{"formula": "tantalum diselenide (TaSe2)", "case": "2D form, biaxial strain ε∥ = -2%", "xc": "DFT (r2SCAN)", "calculated bandgap energy [eV]": 0.00}